At the HSE06 hybrid DFT level, GaInAlBAs4 (space group Pm) shows a cell volume per atom of 21.6 Å^3/atom.
At the HSE03 level, CdO (cadmium(II) oxide) (space group P63mc) shows a calculated energy gap of 0.80 eV. Experimentally, CdO (rocksalt, Fm-3m) has a band gap of 0.84 eV (300 K, indirect).
At the PET-MAD-S 1.6 (machine-learned potential) level, ZrScN (space group P-6m2) (+0.75% isotropic strain within the (11-20) plane) shows a ΔE vs. the undeformed cell of 1.284 meV/atom and an average of the two in-plane principal stresses (tension taken as positive) of 1.801 GPa.
According to DFT (PBEsol), Sr2PtTeO6 (space group C2/m) has an electron effective mass m* of 0.71 m_0.